{"formula": "ZnAlAsSe", "sg": "Pmm2", "xc": "DFT-HSE06", "calculated min. direct gap [eV]": 1.85, "calculated E_gap with SO coupling [eV]": 1.81, "volumetric mass density [g cm⁻³]": 4.43, "E_hull (compound itself excluded from the hull) [meV atom⁻¹]": 48}
{"formula": "Sr16Cu7TiO28", "sg": "P1", "xc": "r2SCAN+U", "G [GPa]": 57, "E [GPa]": 144}
{"formula": "O3-NaRhO2", "sg": "R-3m", "xc": "the study of doping limits (r2SCAN, against HSE06's band edges)", "n-type pinning energy below the CBM [eV]": 1.107, "p-type dopability limit above the valence band edge [eV]": -2.09}
{"formula": "Zn2Ta2O7", "sg": "C2/m", "case": "non-spin-polarized", "xc": "r2SCANh", "formation energy [eV/atom]": -2.50}
{"formula": "MgZr4N5", "sg": "I4/m", "xc": "r2SCAN+rVV10", "remark": "99% if the elements aren't told apart", "fraction of the Wulff shape covered by the predominant {hkl} family [%]": 67}
{"formula": "Co3Si", "sg": "P63/mmc", "case": "(20-21) surface", "xc": "DFT-r2SCAN", "electron work function [eV]": 4.58}
{"formula": "Zr4CN", "sg": "C2/m", "xc": "DFT-r2SCAN", "volumetric mass density [g cm⁻³]": 6.42, "E_hull (compound itself excluded from the hull) [meV atom⁻¹]": 51, "atomization energy per atom [eV/atom]": 6.88, "DOS at the Fermi level [per eV per atom]": 0.59}
{"formula": "SrLa2Sc2O7", "sg": "I4/mmm", "xc": "HSE06 with spin-orbit coupling where it matters, over all directions", "CBM effective mass [m0]": 0.82}
{"formula": "Mo2SeS3", "sg": "P-6m2", "case": "neutral Mo vacancy", "xc": "r2SCAN+rVV10", "total magnetic moment difference (cell with one vacancy minus perfect cell) [Bohr magnetons]": 2.87}
{"formula": "Ca2LaGeN", "sg": "P4/mmm", "xc": "r2SCAN+rVV10", "volumetric mass density [g cm⁻³]": 4.44, "E_hull (compound itself excluded from the hull) [meV atom⁻¹]": -26, "atomization energy per atom [eV/atom]": 4.61, "DOS at the Fermi level [per eV per atom]": 0.02}
{"formula": "EuAlF5", "sg": "Immm", "xc": "DFT-r2SCAN", "degree of elongation of the equilibrium particle shape": 1.08, "particle flatness (Wulff model)": 1.52, "fraction of the Wulff shape covered by the predominant {hkl} family [%]": 52, "⟨γ⟩_Wulff [J/m2]": 0.498, "formation energy ΔEf for a 5 nm crystallite [eV/atom]": -3.860, "equilibrium morphology sphericity": 0.89}
{"formula": "Ag2CuPSe4", "sg": "I-4", "case": "Ni in an interstitial position (Ni(i))", "xc": "r2SCAN, against HSE06's band edges", "depth of the donor charge transition level from the CBM [eV]": 0.82, "distance of the deepest charge transition level from the closer band edge [eV]": 0.45}